Computed values

When w-AlN with Mg at 12.5% of the metal sites and charge-balancing vacancies at 4.17% of the N sites (relaxed lattice parameters and positions (zero stress), one Al42Mg6N46 SQS, no configurational averaging) is calculated with r2SCAN+rVV10, the effective coordination number (ECN) of Al is 3.9, the average bond distance of Al to its bonded neighbors is 1.889 angstrom, the effective coordination number (ECN) of Mg is 3.2, the average bond distance of Mg to its bonded neighbors is 1.994 angstrom, the effective coordination number (ECN) of N is 3.9 and the average bond distance of N to its bonded neighbors is 1.897 angstrom.